Simulation summary

Compound; Space group; Case; Method; Remark; Result
half-monolayer (2×1) phase of O in triply coordinated sites on W(110); -; "surface W atom (bonded to H, O and 10 W; 1.2 Å below the adsorbate-free surface's top heavy atom) beside the adsorbed product of the step SiH3(NiPr2) → SiH3* + NiPr2*, at a coverage of 0.88/nm²"; r2SCAN ΔSCF on r2SCAN+rVV10 geometries; "its lab check passed, but had no case like this; the product may have lower forms"; "core-level W 4f7/2 binding energy (from the Fermi level, calibrated to one measured line) 31.43 eV; core-level W 4f7/2 binding-energy shift (relative to the substrate's own line) 0.04 eV; initial-state part of the W 4f7/2 shift (relative to the substrate's own line) 0.18 eV; final-state (screening) part of the W 4f7/2 shift (relative to the substrate's own line) -0.14 eV"
ligand-exchange pathway from SiH2I2 + SiH(CH3)3 to SiH3I + SiI(CH3)3 in the gas phase; -; -; transition-state theory with Eckart tunneling on ωB97M-V//ωB97X-D3(BJ); "not checked against measurements; part of the path wasn't followed, so the barrier may be higher"; "log10 of the rate constant in cm³ molecule⁻¹ s⁻¹ (100 °C, high-pressure limit) -33.6; log10 of the rate constant in cm³ molecule⁻¹ s⁻¹ (200 °C, high-pressure limit) -29.6; log10 of the rate constant in cm³ molecule⁻¹ s⁻¹ (300 °C, high-pressure limit) -26.9; log10 of the rate constant in cm³ molecule⁻¹ s⁻¹ (400 °C, high-pressure limit) -25.0"
gaseous Mo(CO)(NO); -; name: carbonyl(nitrosyl)molybdenum; binary-encounter-Bethe (BEB) theory on G0W0 levels//ωB97X-D3(BJ); "not checked against measurements; a ground state's spin is unsure"; "peak total electron-impact ionization cross section 13.7 Å²; electron energy at the peak of the ionization cross section 76 eV"
cubic diamond (C); -; Mg_{C}–C_{i} center, lowest-energy configuration for each charge state; HSE06; -; "transition level above the valence band top at a hydrostatic volume change of -1.5% (-1/-2) 4.461 eV; transition level above the valence band top at a hydrostatic volume change of +1.5% (-1/-2) 4.432 eV; transition level above the valence band top at -2% biaxial strain in the (001) plane in the most favourable orientation (-1/-2) 4.201 eV; transition level above the valence band top at +2% biaxial strain in the (001) plane in the most favourable orientation (-1/-2) 4.092 eV; transition level above the valence band top at -1% strain under uniaxial stress along [110] in the most favourable orientation (-1/-2) 4.377 eV; transition level above the valence band top at +1% strain under uniaxial stress along [110] in the most favourable orientation (-1/-2) 4.360 eV"
MgO; -; Ga_{Mg}, μ_tot(q = +1) = 0 μB, μ_tot(q = 0) = 1 μB; HSE06; one charge is never the lowest (negative U); "transition level above valence band (+1/0) 5.92 eV; transition level below conduction band (+1/0) 0.62 eV"
Ru(0001), with a quarter layer of O in hcp hollows (2×2); -; gain peak (mostly the symmetric C-H stretch of CH3 bonded to N) in the infrared difference spectrum (after less before, reacting groups only, field normal to the surface, 20 cm-1 line width) of the step Ti(NMe2)4 → Ti(NMe2)3* + NMe2*, 1.0 nm² cell; r2SCAN+rVV10; "not checked against measurements; the product may have lower forms"; infrared intensity gained (per cell, as that of one line of the same height) 65 km/mol
protonolysis reaction Si(CH3)(OH)3(g) + H2O(g) → Si(OH)4(g) + CH4(g); -; -; transition-state theory with Eckart tunneling on PW6B95-D3(BJ)//ωB97X-D3(BJ); the same calculation in ωB97M-V missed its lab check on rates; "log10 of the rate constant in cm³ molecule⁻¹ s⁻¹ (100 °C, high-pressure limit) -36.6; log10 of the rate constant in cm³ molecule⁻¹ s⁻¹ (200 °C, high-pressure limit) -32.2; log10 of the rate constant in cm³ molecule⁻¹ s⁻¹ (300 °C, high-pressure limit) -29.2; log10 of the rate constant in cm³ molecule⁻¹ s⁻¹ (400 °C, high-pressure limit) -27.1"
[Cd(C2O4)(OH)(H2O)2]⁻(aq); -; "distorted trigonal bipyramidal, singlet, ligand bound by 2 carboxyl O; ligand, in any protonation state: oxalate"; ωB97M-V/SMD//B3LYP-D4 with no outer waters; -; "HOMO energy -9.545 eV; LUMO energy (may be a diffuse state) 0.559 eV; continuum solvation energy -410.0 kJ/mol; dipole moment (about the center of mass) 20.33 D"
amorphous In-Ga-Zn oxide (In:Ga:Zn = 3:2:1); -; "Ga atom (bonded to 4 O; to 5 O without the defect; 2.07 Å from the defect) at an O vacancy (charge +2; the missing O was bonded to 1 In and 2 Ga; nearest metals Ga at 1.9 Å, Ga at 2.1 Å, In at 2.1 Å, In at 3.3 Å and Ga at 3.5 Å)"; r2SCAN; "not checked against measurements; a learned potential made the glass; includes a lasting rearrangement of the glass; without the cell's charged background, about 0.2 eV higher per unit of positive charge; with the core hole its sign may differ"; "initial-state Ga 1s binding-energy shift (relative to its element's mean in the defect-free film) 0.38 eV; initial-state Ga 1s binding-energy shift (relative to the same atom without the defect) 0.61 eV"
amorphous In-Ga-Zn oxide (In:Ga:Zn = 2:1:3); -; "O atom (bonded to 2 In, 1 Ga and 1 Zn; 2.22 Å from the defect) at interstitial H (charge +1; as a hydroxyl; nearest metals Zn at 2.4 Å, In at 2.5 Å, Zn at 2.7 Å, In at 2.7 Å and Ga at 3.0 Å)"; HSE06 on r2SCAN geometries; "such values missed their lab check; a learned potential made the glass; includes a lasting rearrangement of the glass"; quadrupole coupling C_Q of ¹⁷O -3.67 MHz
hydroxylated (-111) face of monoclinic-phase HfO2 with singly coordinated OH at 2.3 nm⁻² and bridging OH at 2.3 nm⁻²; -; "band of the antisymmetric Si-C stretch of CH3 bonded to Si (mixed with the rock of CH3 bonded to Si; 2 modes per cell) at the reacting site after the step O-H* + SiMe3Cl → O-SiMe3* + HCl, 1.3 nm² supercell"; r2SCAN+rVV10; "not checked against measurements; the product may have lower forms"; infrared intensity (per cell, field normal to the surface) 0.4 km/mol
pristine In0.5Ga0.5As(110); -; C atom (bonded to H and 2 C) of intact adsorbed hexafluoroacetylacetone (enol), at a coverage of 0.69/nm²; r2SCAN+rVV10; the alloy is an ordered stand-in; "bond length C-H 1.08 Å; shortest bond length C-C 1.34 Å; longest bond length C-C 1.48 Å; height above the adsorbate-free surface's top heavy atom 1.7 Å"
Ge(100)-(2×1), with one Cl on each dimer atom, after adsorbing 6.3 O per nm²; -; 1.28 nm² cell; r2SCAN+rVV10; a rebuilt layer, which a real surface needn't reach; "mean Bader charge before the modification (surface Ge bonded to 1 O of the added atoms) 0.39 e; mean Bader charge after the modification (surface Ge bonded to 1 O of the added atoms) 1.03 e; mean length of the intact back bonds to Ge before the modification (surface Ge bonded to 1 O of the added atoms) 2.452 Å; mean length of the intact back bonds to Ge after the modification (surface Ge bonded to 1 O of the added atoms) 2.438 Å"
zinc-blende GaAs; F-43m; Cu on Ga's site next to O on As's site, charge -1, atom: As with 1 Cu at 2.30 Å and 3 Ga at 2.41 to 2.43 Å, 2.3 Å from the defect; HSE06 ΔSCF on r2SCAN geometries; "such values missed their lab check; one k-point can split like atoms by about 0.3 eV"; core-level As 3d binding-energy shift (relative to the perfect crystal) -0.74 eV
monoclinic Ga2O3; -; Be_{Ga}–Be_{Ga} center, charge -1, spin 1/2, on the Ga site with 4 O at a mean 1.84 Å and the Ga site with 4 O at a mean 1.84 Å, about Cs symmetry, nucleus: Ga with 6 O at 1.94 to 2.06 Å, 3.22 Å from the atom with the most spin; r2SCAN on HSE06 geometries; "the isotropic part lacks core polarization; in a test radical the isotropic part was over 25% off the all-electron value"; "isotropic ⁶⁹Ga hyperfine coupling a -2.82 MHz; axial ⁶⁹Ga hyperfine coupling b (A∥ = a + 2b) 0.57 MHz"
amorphous InZnO_x (In/Zn = 2/1); -; "In atom (neighbours O at 2.12, 2.13, 2.14 and 2.14 Å; H at 1.87 Å; nearest metal In at 3.13 Å; 1.87 Å from the defect) at interstitial H (charge -1; as H on metal; nearest metals In at 1.9 Å, In at 2.0 Å, Zn at 2.5 Å, Zn at 2.8 Å and In at 3.0 Å)"; r2SCAN; "not checked against measurements; a learned potential made the glass; usually not the lowest form at this charge; without the cell's charged background, about 0.2 eV higher per unit of positive charge; with the core hole its sign may differ"; "initial-state In 1s binding-energy shift (relative to its element's mean in the defect-free film) 0.12 eV; initial-state In 1s binding-energy shift (relative to the same atom without the defect) -0.23 eV"
V_O near the a-La2O3/a-SiO2 interface; -; interface 1, depth 0.5 Å into a-La2O3, CN(La) = 2, CN(Si) = 1, Fermi energy at the a-La2O3 VBM, molecular O2 as reference; HSE06; "one site in one model; not converged with the cell's size; not checked against measurements"; formation energy (charge +1) 3.32 eV
dissociation of adsorbed Co(CH3N(CH3)CH2CHN(CH3)CH3)Cl2 into adsorbed CoCl2 and adsorbed CH3N(CH3)CH2CHN(CH3)CH3 on Co/Si-terminated CoSi2(110); -; -; rev-vdW-DF2; the barrier may be too low, as DFT didn't follow the whole path; "Co-N distance in the transition state (breaking bond) 2.81 Å; magnitude of the transition state's imaginary frequency (rigid slab) 77 cm-1; net Bader charge on the adsorbate in the transition state -0.74 e; zero-point correction to the forward barrier -0.05 eV"
SiH3Cl(ads) on TaSi2(10-12) (Si-term., 7.9 CH3O/nm² preadsorbed); -; 1.53 nm² surface supercell; rev-vdW-DF2; "this method missed its lab check on clean surfaces; the surface itself rearranges; an adsorbed state may be short-lived; it may split as it lands; the layer has a lower arrangement that the search missed; the search may have missed a lower arrangement of the layer; may include a further rebuilding of the surface"; "adsorption energy (negative if bound) -0.38 eV; change in adsorption energy from the clean surface (positive if weaker) 0.58 eV"
CH2C* dissociation into CH2* and C* on Rh(100); -; -; harmonic transition-state theory on r2SCAN+rVV10//rev-vdW-DF2; "the same calculation in rev-vdW-DF2 missed its lab check on barriers; further bonds break past the saddle"; "log10 of the forward rate constant in s⁻¹ (200 °C) 2.1; log10 of the forward rate constant in s⁻¹ (300 °C) 4.0; log10 of the forward rate constant in s⁻¹ (400 °C) 5.4; log10 of the backward rate constant in s⁻¹ (300 °C, per site at unit coverages) -0.7"
short-circuited TiN(111)/ZrO2(001)/TiN(111) capacitor with a polar Pca2_1 film and Ti-terminated electrodes; -; 8 cation planes thick, rock-salt TiN strained to fit the film, abrupt single-domain model, polarization counted from cubic fluorite, with 1 O removed for each outermost cation at its top interface, polarized away from the top interface; r2SCAN+rVV10; "not checked against measurements; includes any change in the interface's reconstruction"; energy change from the stoichiometric interface (relative to O2 at 0 K, uncorrected) 5.69 eV per O removed
single silver adatom on a bare RuAl(110) surface; -; no reaction with the surface; RPBE; the same calculation in r2SCAN+rVV10 missed its lab check; binding energy against the free atom (positive if bound) 2.00 eV
a-In2O3; -; "In atom (bonded to 6 O; 2.58 Å from the defect) at interstitial H (charge -1; as a hydroxyl; nearest metals In at 2.5 Å, In at 2.6 Å, In at 2.7 Å, In at 2.8 Å and In at 2.9 Å)"; LAK on r2SCAN geometries; "such values missed their lab check, which had only other elements; a learned potential made the glass; it may ionize in a larger cell; metals trap two of the electrons, and in HSE06 such forms are almost never as stable as charge +1; includes a lasting rearrangement of the glass"; quadrupole coupling C_Q of ¹¹⁵In 285 MHz
reaction TiCl4* + Al* → TiCl3* + AlCl* on Al-terminated Al3Ti(110) precovered with 17.1 Al per nm²; -; 1.4 nm² surface supercell; RPBE//rev-vdW-DF2; "includes a transfer of charge that depends on the cell, and is probably overstated; the surface itself rearranges; the layer rearranges into a higher form than its reference, and a lower one may exist; the path may rise further; only an estimate, as no saddle converged; the top lies below the separated reactants or products"; activation barrier from the separately adsorbed reactants -0.19 eV